Relaxed structures from a DFT study of the reaction O-H* + O-Ta(NtBu)(NEt2)2* → (O)2Ta(NtBu)(NEt2)* + HNEt2 (later ligand exchange; following O-H* + Ta(NtBu)(NEt2)3 → O-Ta(NtBu)(NEt2)2* + HNEt2; the grafted Ta is bonded to one O and one OH of the surface) on hydroxylated hexagonal La2O3(0001), with 10.0 OH per nm²

They can include metastable forms and reference structures, such as a clean host or a free molecule. Learned potentials proposed many of the starting structures, and made any amorphous part.

A slab (C8H29La36N2O60Ta), relaxed in r2SCAN+rVV10 with the first 45 atoms held:
136
Lattice="11.7859 0 0 -5.893 10.2069 0 0 0 30" pbc="T T F"
O 1.963 1.134 6
O 5.892 1.134 6
O 9.82 1.134 6
O -0.001 4.536 6
O 3.927 4.536 6
O 7.856 4.536 6
O -1.966 7.938 6
O 1.963 7.938 6
O 5.892 7.938 6
La -0.001 2.267 6.603
La 3.928 2.267 6.603
La 7.856 2.267 6.603
La -1.965 5.67 6.603
La 1.963 5.67 6.603
La 5.892 5.67 6.603
La -3.93 9.072 6.603
La -0.001 9.072 6.603
La 3.928 9.072 6.603
O 3.926 0 8.106
O 7.855 0 8.106
O 11.784 0 8.106
O 1.962 3.402 8.106
O 5.891 3.402 8.106
O 9.82 3.402 8.106
O -0.002 6.805 8.106
O 3.926 6.805 8.106
O 7.855 6.805 8.106
La 1.96 1.131 9.585
La 5.888 1.131 9.585
La 9.817 1.131 9.585
La -0.005 4.533 9.585
La 3.924 4.533 9.585
La 7.853 4.533 9.585
La -1.969 7.936 9.585
La 1.96 7.936 9.585
La 5.888 7.936 9.585
O -0.004 2.265 10.241
O 3.924 2.265 10.241
O 7.853 2.265 10.241
O -1.968 5.668 10.241
O 1.96 5.668 10.241
O 5.889 5.668 10.241
O -3.933 9.07 10.241
O -0.004 9.07 10.241
O 3.924 9.07 10.241
O 5.882 1.041 12.033
O 1.889 1.156 12.041
O 9.893 1.179 12.042
O 5.881 7.932 11.963
O 3.968 4.577 12.094
O 7.782 4.578 12.07
O -1.915 7.879 12.104
O 1.946 7.904 12.135
O -0.005 4.565 12.276
La 3.896 2.225 12.664
La 7.864 2.233 12.674
La 5.893 5.779 12.739
La -0.004 9.055 12.653
La -0.003 2.249 12.802
La -2.074 5.643 12.764
La 2.043 5.637 12.763
La -3.957 9.064 12.75
La 3.993 9.116 12.751
O 5.849 2.837 14.156
O 6.073 9.851 14.246
O 2.471 3.195 14.316
O 9.172 3.28 14.35
O -4.066 7.096 14.27
O 3.676 0.157 14.395
O 8.127 0.286 14.388
O 4.026 7.341 14.357
H 5.859 3.693 14.663
O 0.056 8.676 15.013
O -1.673 5.895 15.133
O 1.751 5.799 15.158
O -0.132 2.339 15.329
O 5.809 5.199 15.258
La 5.875 0.807 15.598
La 1.911 1.286 15.683
La 8.045 4.738 15.814
La 5.926 7.821 15.759
La 9.582 1.436 15.901
La 3.67 4.553 15.914
La 2.13 7.984 15.903
La -1.951 8.01 16.032
La -0.019 4.616 16.139
O 4.148 2.208 16.643
O 7.346 2.514 16.693
O -4.073 9.372 16.847
O 4.37 9.458 16.8
O -0.01 6.89 17.241
O 3.868 6.61 17.269
O 7.933 6.626 17.316
O 1.806 3.508 17.378
O -1.925 3.626 17.38
O 1.652 9.964 17.361
H 4.087 1.949 17.568
H 7.27 2.32 17.639
H 4.008 9.313 17.681
O -1.126 9.762 17.737
H -3.949 9.2 17.785
H 3.857 6.675 18.228
H 0.115 7.175 18.163
H 1.924 3.419 18.327
H 9.608 3.658 18.306
H 7.924 6.673 18.276
H 5.457 3.635 18.497
Ta 0.423 9.803 18.763
H 9.088 1.459 19.167
H 1.781 5.857 19.223
H 4.315 1.628 19.57
C 5.203 3.594 19.56
H 4.23 4.074 19.709
H 0.106 5.637 19.738
N 6.378 1.381 19.75
N 0.75 8.308 19.775
C 5.163 2.14 20.039
H 5.94 4.183 20.107
C 1.11 5.893 20.086
H 8.721 0.039 20.159
C 8.802 1.132 20.17
H 3.249 7.603 20.418
C 7.494 1.776 20.601
H 7.62 2.868 20.579
C 1.122 7.296 20.72
H 1.426 5.137 20.811
H 9.607 1.396 20.858
H 4.957 2.124 21.122
C 2.538 7.571 21.25
H -0.875 7.115 21.535
H 7.283 1.514 21.651
H 2.569 8.537 21.758
C 0.136 7.312 21.897
H 2.863 6.799 21.954
H 0.141 8.296 22.371
H 0.393 6.559 22.647

A slab (C8H29La36N2O60Ta), relaxed in r2SCAN+rVV10 with the first 45 atoms held:
136
Lattice="11.7859 0 0 -5.893 10.2069 0 0 0 30" pbc="T T F"
O 1.963 1.134 6
O 5.892 1.134 6
O 9.82 1.134 6
O -0.001 4.536 6
O 3.927 4.536 6
O 7.856 4.536 6
O -1.966 7.938 6
O 1.963 7.938 6
O 5.892 7.938 6
La -0.001 2.267 6.603
La 3.928 2.267 6.603
La 7.856 2.267 6.603
La -1.965 5.67 6.603
La 1.963 5.67 6.603
La 5.892 5.67 6.603
La -3.93 9.072 6.603
La -0.001 9.072 6.603
La 3.928 9.072 6.603
O 3.926 0 8.106
O 7.855 0 8.106
O 11.784 0 8.106
O 1.962 3.402 8.106
O 5.891 3.402 8.106
O 9.82 3.402 8.106
O -0.002 6.805 8.106
O 3.926 6.805 8.106
O 7.855 6.805 8.106
La 1.96 1.131 9.585
La 5.888 1.131 9.585
La 9.817 1.131 9.585
La -0.005 4.533 9.585
La 3.924 4.533 9.585
La 7.853 4.533 9.585
La -1.969 7.936 9.585
La 1.96 7.936 9.585
La 5.888 7.936 9.585
O -0.004 2.265 10.241
O 3.924 2.265 10.241
O 7.853 2.265 10.241
O -1.968 5.668 10.241
O 1.96 5.668 10.241
O 5.889 5.668 10.241
O -3.933 9.07 10.241
O -0.004 9.07 10.241
O 3.924 9.07 10.241
O 5.889 1.045 12.022
O 1.892 1.167 12.047
O 9.883 1.163 12.043
O 5.889 7.929 11.957
O 3.992 4.571 12.085
O 7.79 4.573 12.092
O -1.94 7.902 12.126
O 1.923 7.895 12.12
O -0.001 4.568 12.267
La 3.912 2.225 12.677
La 7.868 2.225 12.673
La -2.059 5.641 12.747
La 5.886 5.784 12.743
La -0.004 9.063 12.656
La -0.007 2.247 12.793
La 2.061 5.643 12.751
La -3.997 9.094 12.757
La 3.976 9.085 12.757
O 5.896 2.794 14.195
O 5.851 9.847 14.224
O 2.543 3.247 14.33
O 9.281 3.236 14.305
O -4.055 7.233 14.326
O 4.047 7.187 14.308
O 3.652 0.223 14.424
O 8.122 0.203 14.416
H 5.891 3.658 14.684
O -0.013 8.695 15.011
O -1.72 5.854 15.116
O 1.7 5.863 15.119
O 0.025 2.34 15.306
O 5.9 5.186 15.26
La 5.892 0.788 15.687
La 2.068 1.386 15.805
La 9.767 1.356 15.751
La 8.092 4.648 15.842
La 3.699 4.676 15.846
La 5.88 7.815 15.77
La -2.075 8.012 15.927
La 2.032 8.008 15.954
La -0.004 4.623 16.088
O 7.553 2.34 16.655
O 4.287 2.394 16.695
O -4.242 9.402 16.798
O 4.186 9.392 16.811
O -0.009 6.894 17.191
O 3.826 6.611 17.296
O 7.941 6.602 17.279
O -1.851 3.57 17.353
O 1.856 3.582 17.361
H 4.143 2.182 17.624
H 7.711 2.173 17.59
O -1.443 9.837 17.567
H -3.932 9.287 17.703
H 3.885 9.286 17.72
O 1.36 9.768 17.652
H -0.035 7.126 18.135
H -3.771 6.666 18.235
H -2.009 3.564 18.3
H 1.995 3.595 18.312
H 3.791 6.692 18.252
H 5.943 2.356 18.634
Ta -0.08 9.601 18.85
H -1.548 5.856 19.1
H 1.027 5.718 19.288
H 8.231 2.106 19.641
C 6.074 2.282 19.719
H 7.646 3.79 19.695
N -0.202 8.084 19.863
C 7.478 2.776 20.071
N 5.818 0.917 20.157
H 5.33 2.97 20.15
C -1.574 6.084 20.169
C 0.929 5.966 20.348
H -2.455 6.701 20.369
C -0.307 6.851 20.589
H -1.675 5.147 20.726
H 1.829 6.504 20.656
H 0.867 5.035 20.92
H 7.638 2.789 21.15
H 3.416 0.202 21.309
H 3.615 1.957 21.426
C 5.464 0.82 21.571
C 3.969 0.998 21.814
H -0.117 10.05 21.942
H 6.023 1.572 22.145
C -0.398 7.164 22.09
H -1.264 7.8 22.287
H 0.499 7.694 22.416
H -0.496 6.249 22.68
H 3.734 0.96 22.88

A slab (C8H29La36N2O60Ta), relaxed in r2SCAN+rVV10 with the first 45 atoms held:
136
Lattice="11.7859 0 0 -5.893 10.2069 0 0 0 30" pbc="T T F"
O 1.963 1.134 6
O 5.892 1.134 6
O 9.82 1.134 6
O -0.001 4.536 6
O 3.927 4.536 6
O 7.856 4.536 6
O -1.966 7.938 6
O 1.963 7.938 6
O 5.892 7.938 6
La -0.001 2.267 6.603
La 3.928 2.267 6.603
La 7.856 2.267 6.603
La -1.965 5.67 6.603
La 1.963 5.67 6.603
La 5.892 5.67 6.603
La -3.93 9.072 6.603
La -0.001 9.072 6.603
La 3.928 9.072 6.603
O 3.926 0 8.106
O 7.855 0 8.106
O 11.784 0 8.106
O 1.962 3.402 8.106
O 5.891 3.402 8.106
O 9.82 3.402 8.106
O -0.002 6.805 8.106
O 3.926 6.805 8.106
O 7.855 6.805 8.106
La 1.96 1.131 9.585
La 5.888 1.131 9.585
La 9.817 1.131 9.585
La -0.005 4.533 9.585
La 3.924 4.533 9.585
La 7.853 4.533 9.585
La -1.969 7.936 9.585
La 1.96 7.936 9.585
La 5.888 7.936 9.585
O -0.004 2.265 10.241
O 3.924 2.265 10.241
O 7.853 2.265 10.241
O -1.968 5.668 10.241
O 1.96 5.668 10.241
O 5.889 5.668 10.241
O -3.933 9.07 10.241
O -0.004 9.07 10.241
O 3.924 9.07 10.241
O 5.888 1.046 12.042
O 1.886 1.169 12.043
O 9.892 1.168 12.04
O 5.889 7.918 11.961
O 3.975 4.584 12.084
O 7.804 4.584 12.085
O -1.934 7.895 12.118
O 1.924 7.894 12.12
O -0.005 4.555 12.268
La -0.004 9.056 12.64
La 3.896 2.235 12.666
La 7.881 2.234 12.664
La 5.889 5.768 12.727
La -0.005 2.234 12.837
La -2.049 5.644 12.76
La 2.04 5.641 12.759
La -3.992 9.097 12.754
La 3.985 9.096 12.751
O 5.891 2.881 14.116
O 5.888 9.848 14.178
O 2.524 3.24 14.331
O 9.262 3.237 14.321
O -4.018 7.218 14.327
O 4.008 7.218 14.328
O 3.663 0.244 14.416
O 8.113 0.233 14.41
H 5.886 3.712 14.657
O -0.008 8.675 14.999
O 1.67 5.858 15.146
O -1.687 5.856 15.151
O 5.887 5.23 15.256
O 0.002 2.341 15.393
La 5.888 0.835 15.552
La 5.892 7.825 15.741
La 2.086 1.41 15.849
La 9.698 1.406 15.84
La 3.694 4.689 15.836
La 8.08 4.68 15.83
La -2.051 8.019 15.936
La 2.054 8.025 15.911
La -0.007 4.634 16.193
O 4.298 2.409 16.647
O 7.475 2.406 16.646
O -4.213 9.397 16.784
O 4.239 9.411 16.784
O 3.842 6.645 17.289
O 7.919 6.627 17.295
O -0.02 6.94 17.317
O -1.89 3.595 17.384
O 1.886 3.633 17.398
O -1.389 9.867 17.513
O 1.441 9.851 17.508
H 4.472 2.189 17.575
H 7.298 2.176 17.572
H -3.99 9.211 17.702
H 3.957 9.246 17.689
H 9.538 3.488 18.268
H 2.234 3.577 18.291
H 3.856 6.634 18.25
H 7.864 6.576 18.253
H -0.004 7.123 18.267
Ta 0.026 9.935 18.717
H 4.875 3.891 18.892
H 7.325 3.745 19.02
H 1.889 6.453 19.342
H -2.458 7.914 19.339
N 5.929 1.424 19.413
C 4.787 3.525 19.92
H 3.84 2.987 20.022
C 7.272 3.364 20.045
N 0.113 8.429 20.088
H 2.159 8.838 20.112
C 5.961 2.584 20.248
H 8.127 2.705 20.219
C 1.923 6.722 20.402
C -2.319 8.261 20.367
H -2.431 9.35 20.374
H 4.768 4.39 20.589
C 1.449 8.161 20.609
H 7.343 4.217 20.727
H 2.948 6.598 20.764
H 1.298 6.013 20.948
H -0.891 6.751 20.886
C -0.951 7.85 20.884
H -3.112 7.836 20.986
C 5.861 2.158 21.721
H 1.493 8.412 21.681
H 4.934 1.604 21.883
H -0.844 8.167 21.935
H 6.696 1.5 21.97
H 5.878 3.019 22.396

A slab (C8H29La36N2O60Ta), relaxed in r2SCAN+rVV10 with the first 45 atoms held:
136
Lattice="11.7859 0 0 -5.893 10.2069 0 0 0 30" pbc="T T F"
O 1.963 1.134 6
O 5.892 1.134 6
O 9.82 1.134 6
O -0.001 4.536 6
O 3.927 4.536 6
O 7.856 4.536 6
O -1.966 7.938 6
O 1.963 7.938 6
O 5.892 7.938 6
La -0.001 2.267 6.603
La 3.928 2.267 6.603
La 7.856 2.267 6.603
La -1.965 5.67 6.603
La 1.963 5.67 6.603
La 5.892 5.67 6.603
La -3.93 9.072 6.603
La -0.001 9.072 6.603
La 3.928 9.072 6.603
O 3.926 0 8.106
O 7.855 0 8.106
O 11.784 0 8.106
O 1.962 3.402 8.106
O 5.891 3.402 8.106
O 9.82 3.402 8.106
O -0.002 6.805 8.106
O 3.926 6.805 8.106
O 7.855 6.805 8.106
La 1.96 1.131 9.585
La 5.888 1.131 9.585
La 9.817 1.131 9.585
La -0.005 4.533 9.585
La 3.924 4.533 9.585
La 7.853 4.533 9.585
La -1.969 7.936 9.585
La 1.96 7.936 9.585
La 5.888 7.936 9.585
O -0.004 2.265 10.241
O 3.924 2.265 10.241
O 7.853 2.265 10.241
O -1.968 5.668 10.241
O 1.96 5.668 10.241
O 5.889 5.668 10.241
O -3.933 9.07 10.241
O -0.004 9.07 10.241
O 3.924 9.07 10.241
O 5.902 1.045 11.999
O 9.886 1.159 12.044
O 5.898 7.953 11.966
O 1.889 1.18 12.06
O 4.015 4.561 12.069
O 7.802 4.575 12.113
O -1.971 7.902 12.14
O 1.883 7.867 12.137
O -0.003 4.564 12.231
La 3.942 2.215 12.699
La 7.867 2.219 12.667
La 2.077 5.612 12.747
La -0.027 9.075 12.662
La 3.936 9.063 12.73
La -0.006 2.27 12.773
La -2.045 5.628 12.766
La 5.885 5.8 12.752
La -3.994 9.111 12.759
O 5.965 2.709 14.251
O 9.324 3.191 14.275
O 4.014 7.123 14.254
O 5.635 9.867 14.315
O 8.138 0.07 14.409
O 3.639 0.255 14.423
O 2.682 3.273 14.369
O -4.097 7.345 14.362
H 5.897 3.599 14.683
O -0.083 8.66 14.995
O 1.63 5.828 15.101
O 5.933 5.158 15.21
O -1.781 5.798 15.165
O 0.159 2.388 15.303
La 9.933 1.269 15.59
La 5.929 0.751 15.819
La 5.837 7.846 15.798
La 1.971 7.964 15.796
La 2.2 1.453 15.891
La 8.09 4.53 15.878
La 3.735 4.736 15.868
La -2.146 7.993 15.935
La -0.029 4.631 16.215
O 7.694 2.179 16.707
O 4.43 2.506 16.76
O -4.348 9.466 16.789
O 4.062 9.534 17.106
O 7.829 6.595 17.229
O 3.875 6.715 17.187
O -0.066 6.893 17.26
O -1.839 3.556 17.37
O 1.913 3.623 17.402
O -1.591 9.911 17.421
H 7.971 2.099 17.63
H 4.33 2.269 17.689
H -3.997 9.363 17.68
O 1.29 9.579 17.705
H 3.779 7.16 18.048
H 0.125 7.289 18.116
H -0.925 9.668 18.078
H 9.648 3.106 18.168
H 7.801 6.61 18.19
H 2.11 3.661 18.342
H -0.267 1.607 18.509
Ta 2.916 9.717 18.587
H 7.2 3.535 19.043
H 2.21 5.864 19.242
H 11.406 0.109 19.46
C -0.366 1.204 19.521
N 8.95 1.346 19.51
H 4.736 6.073 19.631
N 3.173 8.31 19.709
H 6.884 1.215 19.834
H 0.527 1.488 20.082
C 7.431 3.276 20.08
C 10.174 1.743 20.206
C 7.741 1.785 20.218
H -1.534 2.839 20.264
C 2.071 6.215 20.268
H 1.093 6.698 20.329
H 8.268 3.893 20.409
C 4.539 6.504 20.617
C 3.176 7.218 20.637
H 6.563 3.542 20.687
H 5.334 7.217 20.845
H 2.073 5.355 20.944
H 10.141 1.379 21.245
H 7.826 1.531 21.286
H 4.57 5.7 21.357
C 2.919 7.757 22.051
H 1.959 8.277 22.08
H 3.701 8.468 22.325
H 2.903 6.95 22.789

A slab (C8H29La36N2O60Ta), relaxed in r2SCAN+rVV10 with the first 45 atoms held:
136
Lattice="11.7859 0 0 -5.893 10.2069 0 0 0 30" pbc="T T F"
O 1.963 1.134 6
O 5.892 1.134 6
O 9.82 1.134 6
O -0.001 4.536 6
O 3.927 4.536 6
O 7.856 4.536 6
O -1.966 7.938 6
O 1.963 7.938 6
O 5.892 7.938 6
La -0.001 2.267 6.603
La 3.928 2.267 6.603
La 7.856 2.267 6.603
La -1.965 5.67 6.603
La 1.963 5.67 6.603
La 5.892 5.67 6.603
La -3.93 9.072 6.603
La -0.001 9.072 6.603
La 3.928 9.072 6.603
O 3.926 0 8.106
O 7.855 0 8.106
O 11.784 0 8.106
O 1.962 3.402 8.106
O 5.891 3.402 8.106
O 9.82 3.402 8.106
O -0.002 6.805 8.106
O 3.926 6.805 8.106
O 7.855 6.805 8.106
La 1.96 1.131 9.585
La 5.888 1.131 9.585
La 9.817 1.131 9.585
La -0.005 4.533 9.585
La 3.924 4.533 9.585
La 7.853 4.533 9.585
La -1.969 7.936 9.585
La 1.96 7.936 9.585
La 5.888 7.936 9.585
O -0.004 2.265 10.241
O 3.924 2.265 10.241
O 7.853 2.265 10.241
O -1.968 5.668 10.241
O 1.96 5.668 10.241
O 5.889 5.668 10.241
O -3.933 9.07 10.241
O -0.004 9.07 10.241
O 3.924 9.07 10.241
O 5.892 1.049 11.998
O 1.899 1.199 12.045
O 9.89 1.172 12.041
O 5.895 7.94 11.961
O 4.017 4.557 12.068
O 7.801 4.578 12.101
O -0.01 4.557 12.244
O -1.965 7.896 12.151
O 1.871 7.852 12.159
La 3.95 2.209 12.714
La 7.858 2.212 12.661
La 2.072 5.597 12.749
La 5.89 5.793 12.744
La -0.028 9.084 12.689
La 3.939 9.073 12.699
La 0.007 2.259 12.771
La -2.053 5.631 12.773
La -3.994 9.125 12.76
O 8.116 0.035 14.316
O 6.027 2.697 14.313
O 9.25 3.19 14.304
O 3.985 7.126 14.256
O 5.635 9.864 14.265
O 3.565 0.221 14.385
O 2.741 3.285 14.401
O -4.097 7.359 14.362
H 5.899 3.602 14.7
O -0.097 8.641 15.04
O 1.589 5.838 15.117
O 5.929 5.173 15.213
O -1.834 5.776 15.191
O 0.191 2.416 15.299
La 9.94 1.28 15.553
La 2.055 7.984 15.677
La 5.831 7.841 15.775
La 6.023 0.764 15.91
La 2.258 1.458 15.922
La 8.088 4.513 15.924
La 3.733 4.768 15.901
La -2.183 8.014 15.92
La -0.051 4.615 16.235
O 4.57 2.606 16.795
O -4.491 9.513 16.775
O 3.933 9.462 16.981
O 7.948 1.391 17.069
O 7.805 6.63 17.218
O 3.839 6.738 17.231
O -1.942 3.528 17.263
O -1.791 10.069 17.329
O 1.943 3.643 17.414
O -0.264 6.923 17.434
H 4.406 2.402 17.722
H -4.168 9.395 17.675
O 1.037 9.36 17.661
H 0.579 8.533 17.922
H 9.733 2.855 17.991
H 3.737 7.293 18.02
H -0.064 1.318 18.142
H 7.768 6.643 18.179
H -1.404 9.958 18.203
Ta 2.841 10.135 18.335
H 2.109 3.68 18.361
H -0.368 6.732 18.373
N 9.907 1.481 19.136
C -0.424 1.413 19.178
H -0.016 2.37 19.536
H 1.754 6.515 19.475
H 5.76 9.513 19.585
N 2.941 8.899 19.681
H 9.066 4.038 19.824
C 0.181 0.27 19.991
H 1.274 0.329 19.973
H 4.237 6.554 20.018
H 8.207 1.746 20.311
H 0.653 7.632 20.306
C 9.289 1.95 20.374
C 1.566 7.039 20.416
C 9.464 3.443 20.647
C 2.749 7.966 20.745
H -1.268 3.704 20.768
C 4.013 7.111 20.932
H -0.136 0.305 21.036
H 9.635 1.369 21.243
H 1.403 6.3 21.207
H 4.866 7.752 21.159
H 8.949 3.724 21.568
H 3.89 6.394 21.75
H 1.567 9.336 21.938
C 2.455 8.711 22.055
H 3.295 9.359 22.311
H 2.287 8.016 22.884
